Calculations on wurtzite BeO doped with 8.33% Zn on the cation sites (zero external stress, random alloy modelled by one Be44Zn4O48 SQS, no domain walls) with hybrid DFT (HSE06) (remark: not checked against measurements) yield a C11 of 420 GPa, a C12 of 131 GPa, a C13 of 101 GPa, a C33 of 449 GPa and a C44 of 131 GPa.

Calculations on wurtzite Al0.67Sc0.33N doped with 8.33% Y on the cation sites ((0001) monodomain film, in-plane biaxial strain -3%, a single quasi-random Al28Sc16Y4N48 configuration) with DFT (r2SCAN) (remark: not checked against measurements) yield a C11 of 293 GPa, a C12 of 160 GPa, a C13 of 128 GPa, a C33 of 259 GPa and a C44 of 72 GPa.

With DFT (PBEsol), we obtain for Pca2₁ ZrO2 with 12.5% Ti on the cation sites ((111)-oriented film, ε = -2% (biaxial), one Zr28Ti4O64 special quasirandom structure, monodomain, x1 along the long cell axis, x3 along P referenced to fluorite) (remark: not checked against measurements) a C11 of 387 GPa, a C22 of 377 GPa, a C33 of 353 GPa, a C23 of 124 GPa, a C13 of 117 GPa and a C12 of 160 GPa.

Calculations on Pca2₁ HfO2 with 6.25% Ce on the cation sites ((001)-oriented film, ε = +3% (biaxial), one Hf30Ce2O64 special quasirandom structure, monodomain, x1 along the long cell axis, x3 along P referenced to fluorite) with r²SCAN+rVV10 (remark: not checked against measurements) yield a C11 of 138 GPa, a C22 of 349 GPa, a C33 of 336 GPa, a C23 of 99 GPa, a C13 of 35 GPa and a C12 of 24 GPa.